DFT results

HISS predicts that an S vacancy near the interface of amorphous HfO2 on monolayer WS2 (1.5 Å into the monolayer WS2 from interface 1, at a site bonded to 3 W) (remark: one site in one model; shallow levels aren't counted) has a stable defect charge at E_F = E_V of 1L-WS2 of 0.00 e and a stable charge state with the Fermi level at the conduction band minimum of monolayer WS2 of -1 e.